DFT results

- Mo4S5Se2Te, neutral Mo vacancy (next to 5 S and 1 Te) in a sheet, 36-atom cell: PBEsol (remark: doubtful: the moment doesn't fit the electron count, so bands are partly filled on this k-mesh) computed largest energy gap near the Fermi level 0.595 eV, computed HOMO-LUMO gap 0.000 eV
- LaNiCu$_{2}$ (R3m), (11$\bar{2}$0)-oriented surface, 4.1 Å film: HSE06 electronic DOS in a window of about ±0.2 eV centered on the Fermi energy 0.437 states/eV per atom
- Rb$_{4}$Hg$_{2}$O (C2/m), (010)-oriented surface, 4.2 Å film: r2SCAN surface energy 0.2 J/m^2
- CsRbOsO$_{4}$ (I$\bar{4}$), (100)-oriented surface, 13.2 Å film: mBEEF computed E$_{gap}$ 1.2 eV
- KCuS (P6$_{3}$/mmc), substitutional Ba on the K site, 1 in 8: r2SCAN (remark: doubtful: the moment doesn't fit the electron count, so bands are partly filled on this k-mesh) total spin moment m$_{s}$ of the cell 0.624 μ_B, max. atomic spin moment m$_{s}$ 0.113 μ_B
- Nb2IrRh (P4/mmm), Hf substituting for Nb, 1 in 16: BEEF-vdW substitution energy E$_{sub}$ -0.6 eV
- Ir$_{2}$AuZn$_{3}$ (P4/mmm), substitutional Mg on the Zn site (next to 4 Au, 4 Ir and 6 Zn), 1 in 12: r2SCAN electronic DOS in a window of about ±0.4 eV centered on the Fermi energy 0.307 states/eV per atom
- δ-Pd$_{2}$Al$_{3}$, substitutional W on the Al site (6-fold site), 5.56% W: HSE06 electronic DOS in a window of about ±0.4 eV centered on the Fermi energy 0.287 states/eV per atom
- Ge$_{2}$MnTe$_{4}$ (R$\bar{3}$m): HSE06 max. atomic spin moment m$_{s}$ 4.303 μ_B
- Sr$_{2}$IrCu$_{3}$Ga$_{4}$ (P$\bar{4}$m2), neutral vacant Sr site, 30-atom cell: r2SCAN average outward movement of the atoms coordinating the defect site -0.040 Å, maximum host-atom displacement 0.145 Å
- Y$_{2}$Rh$_{5}$P$_{2}$ (P4/mmm), substitutional Te on the P site, 1 in 8: r2SCAN lattice parameter a 4.131 Å, lattice parameter c 8.709 Å, average distance from the impurity site to the 5 nearest atoms 2.615 Å, relative change in mean atomic volume 3.002 %
- CsGaBiH (P3m1), (11-20) surface, 13.6 Å film: HSE06 (remark: doubtful: it includes the strain energy of another functional's geometry) surface energy 0.3 J/m^2